DFT results

H in Rh (c_Pd = 100 ppm, T = 180 °C) | DFT (PBE) | trap-site binding energy: 0.0287 eV